Calculated properties

| compound | symmetry | case | functional | remark | result |
|---|---|---|---|---|---|
| *CHCHCHCH → *CHCHCHC + *H on C54-TiSi₂(111) (Si-terminated) | - | - | harmonic transition-state theory on RPBE//rev-vdW-DF2 | - | log₁₀ of the forward rate constant k_f (s⁻¹) at 200 °C 2.3; log₁₀ of the forward rate constant k_f (s⁻¹) at 300 °C 4.2; log₁₀ of the forward rate constant k_f (s⁻¹) at 400 °C 5.6 |
| one Mo atom on free-standing pristine graphene, at 2% biaxial tension | - | - | RPBE on r²SCAN+rVV10 geometries | the same calculation in r2SCAN+rVV10 missed its lab check | adsorption energy at the most stable site, relative to the isolated atom (positive = bound) -0.11 eV; transition-state energy for penetration relative to the free atom 6.25 eV |
| the aqueous conversion of [Ce(NH3)(OH)(H2O)6]²⁺ (distorted square antiprismatic, doublet) to [Ce(NH3)(OH)(H2O)4]²⁺ (octahedral, doublet) | - | balanced by liquid water | PBE0-D3(BJ)/SMD//B3LYP-D4 with no outer waters | not checked against measurements | standard Gibbs energy change at 25 °C -2.7 kJ/mol |
| interstitial H in amorphous In-Ga-Zn oxide (In:Ga:Zn = 2:1:3) | - | 162-atom sample no. 1, Fermi level at the conduction band minimum, against ½H2 | HSE06 | a learned potential made the glass; not checked against measurements | formation energy at the most stable site in charge state +1 -1.39 eV; most-stable-site formation energy (charge -1, only hydridic H counted at -1) 0.74 eV |
| vapor-phase elimination of atomic I from GeH₃I to give GeH₃ | - | - | B2GP-PLYP-D3(BJ)//ωB97X-D3(BJ) | not checked against measurements | dissociation energy at 0 K 2.85 eV |
| isolated Rh(ads) at step B (triangular microfacet) of Ru(0001) | - | - | RPBE | the same calculation in r2SCAN+rVV10 missed its lab check on barriers | hopping activation energy on the upper side of the step, on the terrace 0.438 eV; barrier to adatom hopping along the ascending step edge, on the lower terrace side 0.495 eV; barrier for adatom descent by rolling over the step edge, from the upper-edge site 0.393 eV; Ehrlich–Schwoebel barrier for hopping (step-descent saddle energy minus terrace saddle energy) 0.115 eV; descent saddle-point energy for the exchange mechanism, relative to the upper-edge adsorption site 0.738 eV; Ehrlich–Schwöbel barrier via atomic exchange (saddle-point energy at the step minus that on the terrace) 0.459 eV |
| SiO₂/GaN(1-100) | - | model's 56 O atoms bonded to two Si in the amorphous SiO2 in a stack | PBEsol on HSE06 geometries | atoms' shifts narrowly missed their lab check; one small model of the interface | average initial-state O 1s core-level shift relative to the mean binding energy inside the amorphous SiO₂ 0.08 eV; minimum initial-state O 1s core-level shift relative to the mean line inside the amorphous SiO₂ -0.41 eV; highest initial-state O 1s CLS from the average line in the interior of the amorphous SiO₂ 0.54 eV |
| α-Al2O3 | R-3c | C on Al's site next to N on O's site, charge -2 | r2SCAN | - | q_Bader(Al) for one atom 3.7 Å from the defect center 2.51 e; q_Bader(O) for one atom 5.1 Å from the defect center -1.67 e |
| aqueous cleavage of the Si-H bond of Si(SiH3)3-H (a cluster model of silicon) by two HF | - | 3 further explicit waters, etchant at 1 mol/L, its parts already together, direct path with no adduct | PBE0-D3(BJ)/SMD//B3LYP-D4 | this method missed its lab check; the change with temperature is unreliable | per-bond log10 TST rate (rate in s⁻¹) for 1 M preassociated etchant at T = 80 °C -3.6 |
| rock-salt TiN | Fm-3m | P migration by the vacancy mechanism, path: the lowest for long-range travel, on N's site, paired with a vacancy of N | PBEsol | a rival form or path lies close; not checked against measurements | activation volume for migration (positive when the barrier increases with pressure) 6.4 Å³; strain derivative of the migration barrier for biaxial strain in the (001) plane (tensile positive), minimum over orientations -287 meV/%; strain derivative of the migration barrier for biaxial strain in the (001) plane (tensile positive), maximum over orientations -143 meV/%; smallest signed change in migration barrier per unit tensile strain over all orientations, uniaxial stress along [100] -119 meV/%; (∂E_m/∂ε)_max over orientations, uniaxial stress along [100], tension positive 0 meV/% |
| W/1H-WS₂ free-standing monolayer with one S2 double vacancy, both S atoms of a column removed (one W atom) | - | - | RPBE on r²SCAN+rVV10 geometries | the same calculation in r2SCAN+rVV10 missed its lab check | adsorption energy at the most stable site, relative to the isolated atom (positive = bound) 3.79 eV; transition-state energy for penetration relative to the free atom -0.36 eV; most favorable site energy, adatom on the perfect sheet as reference -2.98 eV; energy difference between the penetration transition state and an adatom on the pristine sheet, positive if the transition state is higher 0.45 eV |
| the aqueous cleavage of the Ge-Si bond of GeH(SiH3)2-SiH3 (a cluster model of SiGe) by water | - | 3 further explicit waters, in pure water, direct path with no adduct | LC-ωPBE-D3(BJ)/SMD//B3LYP-D4 | this method missed its lab check; the change with temperature is unreliable; ωB97M-V's barriers for Ge and SiGe are far above those from measured etch rates | log10 of the reaction rate per bond in 1/s from the Eyring equation for pure water at 80 °C -18.8; log10 of the reaction rate per bond in 1/s from the Eyring equation for pure water at 160 °C -14.4 |
| bixbyite In₂O₃ | - | indium-site copper, charge 0, spin 1, on the In site with 6 O at a mean 2.18 Å, about S6 symmetry, nucleus: In with 6 O at 2.18 to 2.19 Å, 5.07 Å from the atom with the most spin, mean of 6 alike | DD-PBE0 on HSE06 geometries | the isotropic part lacks core polarization | Fermi contact hyperfine parameter a of ¹¹⁵In -3.06 MHz; axial hyperfine parameter b for indium-115 (with A∥ = a + 2b) 0.10 MHz |
| polar orthorhombic (Pca21) Hf0.5Zr0.5O2 with Gd on 12.5% of the cation sites and compensating vacancies on 3.12% of the O sites | - | (001) film at 0% biaxial strain, one quasi-random Hf14Zr14Gd4O62 cell | PBEsol | not checked against measurements | mean static k value at fixed strain 25.6; clamped out-of-plane dielectric constant of the film (static) 28.9; ⟨ε_∞⟩ 5.17; clamped static relative permittivity along a (long axis) 21.9; static dielectric constant along b at fixed strain 26.0; static dielectric constant parallel to the polarization axis c at constant strain 28.9 |
| thermal ALD of molybdenum films on Mo(110) from Mo(C₆H₆)(CO)₃, with (CH₃)₃CNH₂ as the second reactant | - | doses: 10 Pa for 2 s then 100 Pa for 10 s, with 5 s purges | a mean-field microkinetic model on rev-vdW-DF2 (worse than guessing on published processes) | this model missed its lab check; the model has no sink for the precursor's carbon, so any that stays limits growth; no growth of Mo, with solid C favoured; that may be false, as this functional puts deposition too far uphill; the precursor alone deposits more if its residues can form a compound; not yet steady | net Mo atom uptake per ALD cycle at 400 °C 0.10 atoms/nm² |
| Si(001) 2×1 surface without co-adsorbates | - | reaction Cl* + H* → HCl(g) (recombinative desorption) at neighbouring atoms of two dimers in one row (Si-Cl and Sn-H), 2.36 nm² cell | rev-vdW-DF2//r²SCAN+rVV10 | not checked against measurements; a state with two lone dangling bonds may have a lower, spin-polarized form | ΔE to the non-interacting products (reaction energy) 1.44 eV; ΔE_r to the adsorbed product state, prior to desorption 1.39 eV; energy of desorption of the gaseous product 0.05 eV |